Formula	Symmetry	Case	Theory	Mean in-plane stress σ∥ (positive = tensile) [GPa]
dibismuth tetroxide (BiO2)	C2/c, No. 15	biaxially strained by -3% in the (100) plane	r2SCAN	-6.016